First-principles data

compound; symmetry; case; theory; remark; out-of-plane strain ε_⊥ for the (0001) orientation [%]
HfNb2Si2C5; R3m; biaxial ε_∥ = -1.5%, (0001) plane; DFT-r2SCAN; -; 0.987
Au4In3Sn3Sb2; R3m; biaxial ε_∥ = +1%, (0001) plane; DFT-r2SCAN; -; -1.724
C14 Laves phase TiCr2; -; biaxial ε_∥ = -1%, (0001) plane; DFT-r2SCAN; -; 1.044
Sr2CuO2I; R-3m; biaxial ε_∥ = -2.4%, (0001) plane; DFT-HSE06; -; 1.675
Zr4N3; R3m; biaxial ε_∥ = +1.6%, (0001) plane; DFT-r2SCAN; -; -1.044
GdH3; P63/mmc; biaxial ε_∥ = +1%, (0001) plane; DFT-PBEsol; -; -0.212
Al6GaP4As3; R3m; biaxial ε_∥ = -1.6%, (0001) plane; DFT-HSE06; -; 0.819
Pb2Se3; R-3c; biaxial ε_∥ = +1%, (0001) plane; r2SCAN+rVV10; -; -1.327
Mg4Rh2PtAu; R-3m; +1% biaxial strain in the (0001) plane; DFT-r2SCAN; -; -0.538
TaV2MoO6; R3; biaxial ε_∥ = -1.6%, (0001) plane; DFT-r2SCAN; doubtful; 1.913
Ga3AlN3P; R3m; biaxial ε_∥ = -1.5%, (0001) plane; DFT-HSE06; -; 0.708
Ta2MoS4Se2; P-6m2; biaxial ε_∥ = -1.5%, (0001) plane; r2SCAN+rVV10; -; 0.491
La3BiSe2; P-3m1; biaxial ε_∥ = +1%, (0001) plane; DFT-r2SCAN; -; -1.097
W2MoSiC4; P3m1; biaxial ε_∥ = -1%, (0001) plane; DFT-r2SCAN; -; 0.755
In2Al6Sb5As3; P3m1; biaxial ε_∥ = -1.5%, (0001) plane; DFT-r2SCAN; -; 0.693
Hf2W7; P-3m1; -2% biaxial strain in the (0001) plane; DFT-r2SCAN; -; 2.379
Bi3SbSeTe5; R3m; biaxial ε_∥ = +3%, (0001) plane; HSE06+D3; -; -3.336
MgHg3S2Se2; R3m; biaxial ε_∥ = +1%, (0001) plane; DFT-r2SCAN; -; -0.906
Sr2LaFe3O9; P-3m1; biaxial ε_∥ = +0.5%, (0001) plane; DFT-r2SCAN; -; -0.267
D019 Ti3In; -; biaxial ε_∥ = +0.5%, (0001) plane; DFT-r2SCAN; -; -0.299
Nb4GaC3; P63/mmc; biaxial ε_∥ = +0.8%, (0001) plane; DFT-r2SCAN; -; -0.634
Pb6SSe4Te; P3m1; biaxial ε_∥ = -2.4%, (0001) plane; DFT-HSE06; -; 2.413
ordered Si0.5Sn0.5; P63mc; biaxial ε_∥ = +3%, (0001) plane; DFT-r2SCAN; -; -0.926
Sb4S3; R-3m; biaxial ε_∥ = +2%, (0001) plane; r2SCAN+rVV10; -; -3.298
Ge2MnTe4; R-3m; biaxial ε_∥ = +1.5%, (0001) plane; r2SCAN+rVV10; -; -1.174
Fe3AlN4; R3m; biaxial ε_∥ = +1.2%, (0001) plane; DFT-PBEsol; -; -1.275
PbTaNbV2O11; R3m; +1% biaxial strain in the (0001) plane; DFT-r2SCAN; -; -0.825
SnBiSe3; R-3; biaxial ε_∥ = +1.6%, (0001) plane; HSE06+D3; -; -1.434
ZnAl2Se4; R-3m; +1% biaxial strain in the (0001) plane; HSE06+D3; -; -0.508
TiV3C3; R3m; biaxial ε_∥ = -3%, (0001) plane; DFT-r2SCAN; -; 2.221
RbPrS2; R-3m; biaxial ε_∥ = -0.75%, (0001) plane; DFT-PBEsol; -; 0.530
LaYScAlO6; R3; biaxial ε_∥ = +0.8%, (0001) plane; DFT-PBEsol; -; -0.544